Calculated properties

Compound & Symmetry & Functional & Result \\
\hline
orthorhombic AmI3 & Cmcm & r2SCAN+rVV10 & density of states at the Fermi level with spin-orbit coupling 1.25 per eV per atom \\
orthorhombic La4NTeSe2 & Cmcm & r2SCAN+rVV10 & density of states at the Fermi level with spin-orbit coupling 0.68 per eV per atom \\
monoclinic ZrCuKTe3 & P2_1/m & r2SCAN+rVV10 & density of states at the Fermi level with spin-orbit coupling 0.02 per eV per atom \\
trigonal In7HfMg4 & P-3m1 & r2SCAN & density of states at the Fermi level with spin-orbit coupling 0.46 per eV per atom \\
monoclinic Ir2Co3La8 & C2/m & r2SCAN & density of states at the Fermi level with spin-orbit coupling 0.67 per eV per atom; spin-orbit-corrected cohesive energy E_coh 4.64 eV atom⁻¹ \\
Y8AuAs3Te4 & R-3m & r2SCAN+rVV10 & density of states at the Fermi level with spin-orbit coupling 0.50 per eV per atom \\
tetragonal In2MoHf5 & I4/mmm & r2SCAN & density of states at the Fermi level with spin-orbit coupling 0.66 per eV per atom \\
hexagonal Ir2CrTiB2 & P-62m & r2SCAN & density of states at the Fermi level with spin-orbit coupling 0.32 per eV per atom; spin-orbit-corrected cohesive energy E_coh 6.21 eV atom⁻¹ \\
rhombohedral SnAu2Mg4 & R-3m & r2SCAN & density of states at the Fermi level with spin-orbit coupling 0.33 per eV per atom \\
Fr2NaCaF6 & Fm-3m & r2SCAN & density of states at the Fermi level with spin-orbit coupling 1.06 per eV per atom \\
MnCr2Te6 & C2/m & r2SCAN+rVV10 & density of states at the Fermi level with spin-orbit coupling 0.34 per eV per atom \\
hexagonal Pb3NiY5 & P6_3/mcm & r2SCAN & density of states at the Fermi level with spin-orbit coupling 0.75 per eV per atom \\
orthorhombic Ga4Pu & Imma & r2SCAN & density of states at the Fermi level with spin-orbit coupling 0.60 per eV per atom \\
cubic SnZr3 & Pm-3m & r2SCAN & density of states at the Fermi level with spin-orbit coupling 0.99 per eV per atom \\
tetragonal PtPd5Ca8 & I-4 & r2SCAN & density of states at the Fermi level with spin-orbit coupling 0.32 per eV per atom \\
La2RhSn2 & C2/m & r2SCAN & density of states at the Fermi level with spin-orbit coupling 0.44 per eV per atom \\
La5PtAg4 & P4/mmm & r2SCAN & density of states at the Fermi level with spin-orbit coupling 0.83 per eV per atom \\
monoclinic AuLa4Br5 & C2/m & r2SCAN+rVV10 & density of states at the Fermi level with spin-orbit coupling 0.45 per eV per atom \\
tetragonal BiSn3Pt4Sr2 & P-4m2 & r2SCAN & density of states at the Fermi level with spin-orbit coupling 0.45 per eV per atom \\
orthorhombic Al3AuZr3 & Cmcm & r2SCAN & density of states at the Fermi level with spin-orbit coupling 0.54 per eV per atom \\
hexagonal Zn3AuIr2Y3 & P-62m & r2SCAN & density of states at the Fermi level with spin-orbit coupling 0.52 per eV per atom \\
monoclinic Sn7Cu2Ba6 & C2/m & r2SCAN & density of states at the Fermi level with spin-orbit coupling 0.60 per eV per atom \\
LaCo2SbAs & P4/nmm & r2SCAN & density of states at the Fermi level with spin-orbit coupling 0.41 per eV per atom \\
Sr2Pd15Au2 & R-3m & r2SCAN & density of states at the Fermi level with spin-orbit coupling 1.05 per eV per atom \\